Calculated properties

According to r2SCAN meta-GGA, Cs3KAg2F9 (space group P-3m1) has an energy above hull of 21 meV/atom, a cohesive energy of 3.36 eV/atom and a density of 4.90 g/cm³.
According to r2SCAN meta-GGA, YCuZn11 (space group C2/m) has a width of hyperbolic range of 0.00 eV and a mean interband ε2 from 800 to 2500 nm of 42.